First-principles data

| Compound | Space group | Case | Method | Remark | Result |
|---|---|---|---|---|---|
| gas-phase protolytic ligand exchange between Rh(CH2CHCH2)(CO)2 and CH3C(O)OH forming Rh(CH3C(O)O)(CO)2 and CH3CHCH2 | - | - | ωB97X-D3(BJ) | - | entropy of activation at 298 K with respect to the free reactants (singlet channel, 1 bar standard state) -174.2 J/(mol K); ZPE contribution to ΔH‡ relative to the separated reactants on the singlet surface -10.2 kJ mol⁻¹ |
| charge-compensated La/Gd co-doped polar orthorhombic Hf0.5Zr0.5O2 (Pca2_1) with La on 6.25% and Gd on 6.25% of cation sites and vacancies on 3.12% of O sites | - | stress-free, one quasi-random Hf14Zr14La2Gd2O62 cell, single domain, axis 1 the long one and 3 along the polarization as counted from fluorite | r2SCAN+rVV10 | not checked against measurements | elastic stiffness constant C44 76 GPa; elastic stiffness constant C55 66 GPa; elastic stiffness constant C66 97 GPa |
| fully F-covered Si(111) (one terminal F per top Si) | - | surface Si atom (bonded to 3 Si, and to Cl of the adsorbate; 1.6 Å below the adsorbate-free surface's top heavy atom) beside reacted ZrCl4 (split into Cl3FZr (with F from the slab, on F) and Cl (on Si)), coverage 0.87 per nm² | r2SCAN ΔSCF on r2SCAN+rVV10 geometries | its lab check passed, but had no case like this; an idealized termination; other products may be lower | Si 2p3/2 core-level binding energy (CLBE, from the surface's pre-adsorption vacuum level, aligned to one measured peak) 106.75 eV; Si 2p3/2 binding energy shift relative to the substrate peak 0.77 eV; initial-state component of the Si 2p3/2 binding energy shift with respect to the substrate line 0.53 eV; Si 2p3/2 final-state shift vs. the substrate line 0.24 eV |
| hydroxyl-terminated α-Al2O3(0001) (15.3 μ-OH/nm²) | - | band of the torsion of CH3 bonded to Si (mixed with the skeletal bend at OH bonded to two Al; skeletal bend at Al bonded to six O; 4 modes per cell) at the reacting site before the step O-SiMe3* + Al2Me6 → O-Al2Me5* + SiMe4 (earlier: SiMe3(NMe2) binds at O-H and loses NMe2 as HNMe2), 1.4 nm² cell | GGA-PBEsol | not checked against measurements; less sure, as it couples to atoms that were held | absolute IR intensity A per cell (E-field perpendicular to the surface) 4.7 km/mol |
| H2 adsorbed on the Al-terminated RuAl(100) surface pre-covered by 22.3 O nm⁻² | - | 1.07 nm² cell | rev-vdW-DF2 | the surface itself rearranges; may include a further rebuilding of the surface | net adsorbate charge (Bader partitioning of the electron density) 0.00 e; adsorption-induced work function shift Δφ -0.01 eV; ω_max of the adsorbate (harmonic) 4283 cm⁻¹ |
| SiC | P63mc | Cl on C's site at the Si core of the basal 90° Shockley partial, 4H polytype, Burgers vector 1/3⟨1-100⟩, line along ⟨11-20⟩, glide plane (0001), core structure: glide set, with the double-period reconstruction, one defect per 12.3 Å of line | HSE06 on r2SCAN geometries | the same calculation in r2SCAN missed its lab check in Si | defect–dislocation binding energy at E_F = E_V + 0.6 eV, positive for attraction 1.45 eV; defect–dislocation binding energy at E_F = E_V + 2.91 eV, positive for attraction 1.92 eV |
| alpha-cristobalite SiO2 (101) surface carrying 4.9 × 10¹⁴ single silanols/cm² | - | band of the Si-O stretch of OH bonded to Hf and Si (one mode per cell) at the reacting site before the step O-HfCl3* + H2O → O-HfCl2(OH)* + HCl (earlier: HfCl4 binds at O-H and loses Cl as HCl), 1.6 nm² cell | GGA-PBEsol | - | average length of the stretching bonds 1.685 angstrom |
| reaction Cu(hfac)2* → Cu(CF3C(O)CC(CF3)O)(hfac)* + H* on Al-terminated θ-CuAl2(001) precovered with 10.9 H per nm² | - | 1.83 nm² cell, hfac: hexafluoroacetylacetonate | RPBE//rev-vdW-DF2 | the barrier may be too high, as the path starts above the reactants' lowest state; the surface itself rearranges; the layer rearranges into a higher form than its reference, and a lower one may exist; a lower path, on which other bonds change too, may exist; further bonds break past the saddle | saddle-point energy with respect to the gaseous reactant 2.39 eV; difference in gas-referenced transition-state energy between the covered and clean surfaces (covered − clean) 3.33 eV |